Ga₄As₃Sb in Pmm2, orthorhombic / RPBE / volume: 26.6 Å³/atom